Within DFT-r2SCAN, C on O's site next to Zr on Si's site in alpha-quartz SiO2 (P3221) (charge +2, C1 symmetry, atom: the defect's C, with 1 O, 1 Si and 1 Zr as neighbours) is found to have an on-site IFC along the stiffest principal axis (rest of the lattice fixed) of 69.3 eV/Å², an intermediate principal value of the onsite force-constant tensor Φ_ii (all other atoms clamped) of 15.9 eV/Å² and an on-site force constant along the softest direction (all other atoms fixed) of 8.58 eV/Å². Within DFT-r2SCAN, the (Sb_Si–S_Si) defect complex in c-silicon (charge 0, C3v symmetry, atom: the defect's S, with 3 Si as neighbours) (remark: a nearby empty level may soften the modes too much) is found to have an on-site IFC along the stiffest principal axis (rest of the lattice fixed) of 8.61 eV/Å², an intermediate principal value of the onsite force-constant tensor Φ_ii (all other atoms clamped) of 8.36 eV/Å² and an on-site force constant along the softest direction (all other atoms fixed) of 3.89 eV/Å². F_O in monoclinic gallium oxide (charge +1, at a 3-fold site of O, Cs symmetry, atom: the defect's F, with 3 Ga as neighbours) was studied in DFT-r2SCAN, where its on-site IFC along the stiffest principal axis (rest of the lattice fixed) equals 11.8 eV/Å², its intermediate principal value of the onsite force-constant tensor Φ_ii (all other atoms clamped) equals 4.57 eV/Å² and its on-site force constant along the softest direction (all other atoms fixed) equals 4.00 eV/Å². The (N_i–C_i) defect complex in 4H-silicon carbide (4H polytype, charge +1, Cs symmetry, atom: the defect's C, with 2 C and 1 Si as neighbours) was studied in DFT-r2SCAN, where its on-site IFC along the stiffest principal axis (rest of the lattice fixed) equals 80.9 eV/Å², its intermediate principal value of the onsite force-constant tensor Φ_ii (all other atoms clamped) equals 51.6 eV/Å² and its on-site force constant along the softest direction (all other atoms fixed) equals 10.9 eV/Å². N_i in ordered Hf0.5Zr0.5O2 (Pc) (polar orthorhombic phase, Hf and Zr in alternate (001) planes, charge -1, at a 3-fold site of O, C1 symmetry, atom: the defect's N, with 1 O, 2 Zr and 1 Hf as neighbours) was studied in DFT-r2SCAN, where its on-site IFC along the stiffest principal axis (rest of the lattice fixed) equals 26.3 eV/Å², its intermediate principal value of the onsite force-constant tensor Φ_ii (all other atoms clamped) equals 20.1 eV/Å² and its on-site force constant along the softest direction (all other atoms fixed) equals 12.1 eV/Å². Within DFT-r2SCAN, the (H_i–Ti_Si) defect complex in β-silicon nitride (charge +1, C1 symmetry, atom: the defect's H, with 1 N and 1 Ti as neighbours) is found to have an on-site IFC along the stiffest principal axis (rest of the lattice fixed) of 21.9 eV/Å², an intermediate principal value of the onsite force-constant tensor Φ_ii (all other atoms clamped) of 6.77 eV/Å², an on-site force constant along the softest direction (all other atoms fixed) of 5.21 eV/Å² and a harmonic zero-point energy difference (H minus D) of 88 meV. Within DFT-r2SCAN, N on O's site in α-Al2O3 (R-3c) (charge +2, C1 symmetry, atom: the defect's N, with 1 O and 3 Al as neighbours) is found to have an on-site IFC along the stiffest principal axis (rest of the lattice fixed) of 25.3 eV/Å², an intermediate principal value of the onsite force-constant tensor Φ_ii (all other atoms clamped) of 17.5 eV/Å² and an on-site force constant along the softest direction (all other atoms fixed) of 9.47 eV/Å². Within DFT-r2SCAN, O_i in baddeleyite-type hafnium oxide (charge +2, C1 symmetry, atom: the defect's O, with 2 O and 2 Hf as neighbours) is found to have an on-site IFC along the stiffest principal axis (rest of the lattice fixed) of 23.1 eV/Å², an intermediate principal value of the onsite force-constant tensor Φ_ii (all other atoms clamped) of 13.9 eV/Å² and an on-site force constant along the softest direction (all other atoms fixed) of 7.17 eV/Å².